Calculated properties

Calculations on the surface reaction AlH(CH3)2(ads) → Al(CH3)2(ads) + H(ads) on Al/Ir-terminated IrAl(110) initially covered with 9.8 F adatoms per nm² (slab cell with a surface area of 1.02 nm²) with RPBE//rev-vdW-DF2 (remark: the surface itself rearranges; the layer rearranges into a higher form than its reference, and a lower one may exist; an adsorbed state may be short-lived; it may split as it lands; the layer has a lower arrangement that the search missed; the saddle has no imaginary mode on a rigid slab; the search may have missed a lower arrangement of the layer; may include a further rebuilding of the surface) yield an ETS − EIS, with the adsorbed reactant as initial state of 0.32 eV.
With HSE06 ΔSCF on r²SCAN+rVV10 geometries, we obtain for an N atom (in C4H14N2OZr; bonded to 2 C and Zr; accepting an H bond from O) of the adsorbed product of the step O-Zr(NMe2)3* + H2O → O-Zr(NMe2)2(OH)* + HNMe2 (earlier: Zr(NMe2)4 binds at O-H and loses NMe2 as HNMe2) on amorphous Ta2O5 with 4.7 OH per nm² (coverage 0.79 per nm²) (remark: not checked against measurements; one small patch, and a learned potential made the glass; the surface is metastable, as it has a lower form; one NMe2 had taken a further hydrogen beforehand, which the equation doesn't show; the product may have lower forms) a N 1s binding energy shift with respect to N bound to 2 C and one Zr in gas-phase TDMAZr of 0.13 eV.
With r2SCAN meta-GGA, we obtain for the Al_{Si}–Mg_{Si} complex in 4H-SiC (minimum-energy configuration at every charge state) (remark: the pair may not be bound; not checked against measurements) an algebraically smallest eigenvalue of Pij, the elastic dipole tensor, in the -2 charge state with EF at the valence-band edge (positive if the crystal expands) of 11.5 eV, a middle eigenvalue of the elastic dipole tensor, charge state -2, EF at the valence band maximum (positive for lattice expansion) of 16.3 eV and a maximum principal elastic dipole, charge -2, EF − E_VBM = 0 (positive for expansion) of 20.6 eV.
Calculations on a Ga atom (neighbours O at 1.80, 1.84, 1.87 and 1.88 Å; nearest metal Ga at 2.93 Å; 2.28 Å from the defect) at interstitial H (charge +1; as a hydroxyl; nearest metals Ga at 2.3 Å, Ga at 2.4 Å, Ga at 2.6 Å, Ga at 3.3 Å and Ga at 3.3 Å) in gallium zinc oxide (amorphous, 2 Ga per 1 Zn) with r²SCAN ΔSCF (remark: not checked against measurements; a learned potential made the glass; without the cell's charged background, about 0.2 eV higher per unit of positive charge) yield an EB(Ga 2p) − ⟨EB(Ga 2p, defect-free film)⟩ of 0.09 eV.